Calculated properties

Q: What does PBEsol ΔSCF on r2SCAN+rVV10 geometries give for a Mo atom (in C5MoO5; bonded to 5 C, and to 2 Cu of the surface) of the adsorbed product of the step Mo(CO)6 → Mo(CO)5* + CO* on Cu(111) (clean surface) (coverage 1.14 per nm²) (remark: not checked against measurements; the product may have lower forms; less sure for a transition metal in a compound)?
A: The core-level Mo 3d5/2 binding-energy shift (relative to Mo bonded to 6 C in gaseous hexacarbonylmolybdenum, after adding the adsorbate-free surface's work function) is -1.97 eV.

Task: estimate the rev-vdW-DF2 result for the breakup of adsorbed Al(CH$_3$CH(CH$_2$)CH$_3$)F into surface-bound AlF and CH$_3$CH(CH$_2$)CH$_3$ fragments on the Al/Rh-terminated (110) face of RhAl.
Answer: Al-C distance in the transition state (breaking bond) 2.60 Å, magnitude of the transition state's imaginary frequency (rigid slab) 128 cm-1, net Bader charge on the adsorbate in the transition state 0.33 e and zero-point correction to the forward barrier -0.07 eV

Task: estimate the HSE06 on r2SCAN geometries result for an O atom (bonded to 2 Ga and 2 Zn at 1.84 to 2.11 Å) in amorphous InGaZnO4 (cooled at 270 K/ps) (defect-free, quenched sample 2) (remark: such values missed their lab check; a learned potential made the glass; the sign means little, as η is near 1).
Answer: quadrupole coupling C_Q of ¹⁷O -2.61 MHz

Task: estimate the transition-state theory on r2SCAN+rVV10 result for the reaction MoCl5 → MoCl4* + Cl* at a full inhibitor layer of butanethiol (bound by BuSH + OH* → C4H9S* + H2O; 2.7 per nm²), less one molecule per cell, on amorphous TiO2 with 4.1 OH per nm² (1.46 nm² cell, gas at 10 Pa) (remark: not checked against measurements; from a constrained structure, not a true saddle; one patch of a glass that a learned potential made; the product can fall back, so it assumes a further step that takes 1 s; the top may be a constrained point on the way into the layer; with estimated vibrations).
Answer: log10 of the net rate per site in s⁻¹, ignoring competing reactions (250 °C) -2.1, log10 of the net rate per site in s⁻¹, ignoring competing reactions (400 °C) -3.0 and log10 of the net rate per site in s⁻¹, ignoring competing reactions (550 °C) -5.0

Q: What does r2SCAN on r2SCAN+rVV10 geometries give for a wurtzite ZnO (0001) slab model (space group P63mc, 2 cation layers, no substrate) (2×2 cell, with 1 × (O²⁻ added on the positive face and O²⁻ taken off on the negative face) per 36 Å² cell, faces named by its polarization as cut) (remark: not checked against measurements; the film left that phase as it relaxed, and what it became depends on the search; the phase may yet survive in DFT)?
A: The excess energy per surface area (mean of both faces, relative to the crystal) is 0.785 J/m², the energy relative to the bulk wurtzite (P63mc) phase is 442.7 meV per cation and the vacuum level at the polarization's positive face minus that at its negative face is 0.00 eV.

Task: estimate the r2SCAN meta-GGA result for the W interstitial (W$_{\mathrm{i}}$) in rutile GeO$_2$ in P4$_2$/mnm, tetragonal (remark: the spin is unsure; a lower state may be missing; the guest may have taken a host atom's site).
Answer: unpaired electrons (charge +6) 0.0 and unpaired electrons (charge +5) 1

Q: What does ωB97M-V//ωB97X-D3(BJ) give for gaseous NI3 (name: nitrogen triiodide)?
A: The I 5p share of the extra electron's orbital in the relaxed anion is 65 %, the N 2p share of the extra electron's orbital in the relaxed anion is 20 %, the N 2s share of the extra electron's orbital in the relaxed anion is 11 % and the root-mean-square radius of the extra electron's orbital in the relaxed anion is 2.5 Å.

Task: estimate the RPBE//rev-vdW-DF2 result for surface-bound Mo(N(CH$_3$)$_2$) on Mo$_3$Si (110), Si-terminated (remark: the same calculation in rev-vdW-DF2 missed its lab check).
Answer: formation energy (against Mo(s), CH4(g), NH3(g) and H2(g)) 2.73 eV